Computed values

crystal & space group & theory & remark & energy relative to the composition-weighted average of In$_{4}$S$_{2}$SeTe$_{3}$ and Bi$_{4}$S$_{2}$SeTe$_{3}$ in their Imm2 forms [meV per atom] \\
\hline
Bi$_{2}$In$_{2}$S$_{2}$SeTe$_{3}$ & Imm2, orthorhombic & MACE-MPA-0 (machine-learned potential) & doubtful: the cell and its end members may not have kept one structure & 4.503 \\